[PET-MAD-S 1.6+D3(BJ) (machine-learned potential)] Sn2S3Se [P3m1], -0.5% biaxial strain in the (0001) plane: V/N = 23.6 Å3/atom
[LDA] Mg2CeCu9 [P63/mmc], -3% biaxial strain in the (11-20) plane, other dimensions held: density of electronic states g(E) within roughly 0.4 eV on either side of the Fermi level = 0.799 states/eV per atom, E(ε) − E(0) = 24.74 meV per atom, ⟨σ_∥⟩ (tension positive) = -10.53 GPa
[GGA-PBE] BaPbSn2O6 [Amm2], +3% biaxial strain in the (001) plane: V/N = 15.1 Å3/atom
[GFN1-xTB (tight binding)] fluorite-type CoSi2 [Fm-3m], -1.5% biaxial strain in the (110) plane: wavenumber of the lowest-lying optical phonon at the Brillouin zone centre (negative if imaginary) = 306.5 cm^-1
[PET-MAD-S 1.6+D3(BJ) (machine-learned potential)] In2GaAlAs4 [Pmm2]: V/N = 25.1 Å3/atom
[LDA] WS2 [P63/mmc], +4.5% uniaxial strain along [1-100]: E(ε) − E(0) = 24.75 meV per atom, σ (uniaxial, tension positive) = 10.11 GPa
[optB88-vdW] PbSnI4 [R-3m], +1.5% biaxial strain in the (0001) plane: electron effective mass m* = 0.38 m_e
[r2SCAN+rVV10] NbFeSb [F-43m]: compression modulus = 182 GPa
[GGA-PBE] Mn6AuAlC2 [P4/mmm]: formation energy per atom = -0.14 eV per atom
[SevenNet-0 (machine-learned potential)] SnS2 [I-42d]: V/N = 30.7 Å3/atom
[HSE03] TiO2 [Pnma], +0.75% shear strain between [100] and [010]: computed bandgap = 4.53 eV [experiment: unstrained TiO2 (phase not stated): band gap = 3.03 eV (0 K)]
[PW91] NbNi9Al2 [P4/mmm], -0.75% uniaxial strain along [100] (remark: doubtful): density of electronic states g(E) within roughly 0.4 eV on either side of the Fermi level = 0.492 states/eV per atom